Calculated properties

We ran PBEsol ΔSCF on r²SCAN geometries on the (Va_Hf–H_i) defect complex in monoclinic HfO2 (#14) (charge -1, atom: Hf with 6 O at 2.03 to 2.21 Å, 3.5 Å from the defect) (remark: such values missed their lab check, which had only other elements; the frozen core may make Hf's shifts 10 to 20% too large) and found that its core-level Hf 4f binding-energy shift (relative to the perfect crystal) is -0.12 eV.